Formula; Symmetry; System; Theory; Remark; Result
La₆SbTe₃S₂; C2/m; -; r²SCAN+SOC; -; electronic DOS in a window of about ±0.4 eV centered on the Fermi energy 0.517 states/eV per atom
delafossite CuGaO₂; -; Mo(Cu), 14.3% Mo substitution; r²SCAN; doubtful: the result may have an error that comes from the set-up or the analysis; largest atomic spin magnetic moment 2.405 μB